(CH3)3CNH2(a) → CH3C(CH2)(CH3)NH2(a) + H(a) on the Mo(110) surface with a preadsorbed iodine density of 5.3 atoms/nm², lateral cell area: 1.12 nm² by harmonic transition-state theory on r²SCAN+rVV10//rev-vdW-DF2 (remark: the same calculation in rev-vdW-DF2 missed its lab check on clean surfaces' barriers; may be too fast, as any rise to the separated fragments isn't counted) -> log10 of the forward rate constant in s⁻¹ (200 °C) 3.8, log10 of the forward rate constant in s⁻¹ (300 °C) 5.3, log10 of the forward rate constant in s⁻¹ (400 °C) 6.3
SiClI* dissociation to SiI* and Cl* on NiSi(010) with mixed Ni/Si termination (indexed with b < a < c) by harmonic transition-state theory on rev-vdW-DF2 (remark: this method missed its lab check on barriers) -> log10 of the forward rate constant in s⁻¹ (200 °C) 6.1, log10 of the forward rate constant in s⁻¹ (300 °C) 7.3, log10 of the forward rate constant in s⁻¹ (400 °C) 8.1, log10 of the backward rate constant in s⁻¹ (300 °C, per site at unit coverages) 5.7
reaction Rh(acac)(cod)* → Rh(CH3C(O)CHC(CH2)O)(cod)* + H* on Rh(211) precovered with 7.9 O per nm², 1.78 nm² cell, acac: acetylacetonate, cod: 1,5-cyclooctadiene by harmonic transition-state theory on rev-vdW-DF2 (remark: this method missed its lab check on clean surfaces' barriers; the surface itself rearranges; may be too fast, as any rise to the separated fragments isn't counted) -> log10 of the forward rate constant in s⁻¹ (200 °C) -0.7, log10 of the forward rate constant in s⁻¹ (300 °C) 1.6, log10 of the forward rate constant in s⁻¹ (400 °C) 3.3
reaction Ru(C6H6)(chd)* → Ru(cyclo[CCHCHCHCHCH])(chd)* + H* on Al-terminated RuAl(100) precovered with 22.3 Ru per nm², 1.61 nm² cell, chd: 1,3-cyclohexadiene by harmonic transition-state theory on RPBE//rev-vdW-DF2 (remark: the surface itself rearranges; an adsorbate's ring lies on the surface, and has nearly left its metal; it may split as it lands; the barrier may be far too high, as the path may not begin at the reactant's lowest pose; the program warned about an electronic state; the search may have missed a lower arrangement of the layer; a lower path, on which other bonds change too, may exist; the barrier may be too low, as DFT didn't follow the whole path; may be too fast, as any rise to the separated fragments isn't counted) -> log10 of the forward rate constant in s⁻¹ (200 °C) -1.1, log10 of the forward rate constant in s⁻¹ (300 °C) 1.4, log10 of the forward rate constant in s⁻¹ (400 °C) 3.1
reaction Ru(acac)2(CO)2* + O* → Ru(CH3C(O)CHC(CH2)O)(acac)(CO)2* + OH* on Ru(10-15) precovered with 5.9 O per nm², 1.69 nm² cell, acac: acetylacetonate by harmonic transition-state theory on RPBE//rev-vdW-DF2 (remark: the layer rearranges into a higher form than its reference, and a lower one may exist; the search may have missed a lower arrangement of the layer; may be too fast, as any rise to the separated fragments isn't counted) -> log10 of the forward rate constant in s⁻¹ (200 °C, per site at unit coverages) -1.8, log10 of the forward rate constant in s⁻¹ (300 °C, per site at unit coverages) 0.7, log10 of the forward rate constant in s⁻¹ (400 °C, per site at unit coverages) 2.6
H atom transfer from adsorbed CH2CH to the Al-terminated NiAl(100) surface, leaving CH2C* by harmonic transition-state theory on RPBE//rev-vdW-DF2 -> log10 of the forward rate constant in s⁻¹ (200 °C) -1.7, log10 of the forward rate constant in s⁻¹ (300 °C) 0.9, log10 of the forward rate constant in s⁻¹ (400 °C) 2.8, log10 of the backward rate constant in s⁻¹ (300 °C, per site at unit coverages) 2.8
Ir(CH2CH)(acac)(a) → Ir(CH2CH)(a) + acac(a) on iridium(100), acac: acetylacetonate by harmonic transition-state theory on r²SCAN+rVV10//rev-vdW-DF2 (remark: the same calculation in rev-vdW-DF2 missed its lab check on barriers) -> log10 of the forward rate constant in s⁻¹ (200 °C) 3.9, log10 of the forward rate constant in s⁻¹ (300 °C) 5.7, log10 of the forward rate constant in s⁻¹ (400 °C) 6.9, log10 of the backward rate constant in s⁻¹ (300 °C, per site at unit coverages) 6.0
reaction CuCl* → Cu* + Cl* on Al-terminated θ-CuAl2(001) precovered with 19.2 H per nm², lateral cell area: 1.46 nm² by harmonic transition-state theory on RPBE//rev-vdW-DF2 (remark: the barrier may be too high, as the path starts above the reactants' lowest state; the saddle has no imaginary mode on a rigid slab; the surface itself rearranges; the layer rearranges into a higher form than its reference, and a lower one may exist; the saddle is mainly another motion than the bond's breaking) -> log10 of the forward rate constant in s⁻¹ (200 °C) 3.4, log10 of the forward rate constant in s⁻¹ (300 °C) 4.9, log10 of the forward rate constant in s⁻¹ (400 °C) 6.0, log10 of the reaction probability per collision from the gas (300 °C, if the layer doesn't block it) 0.0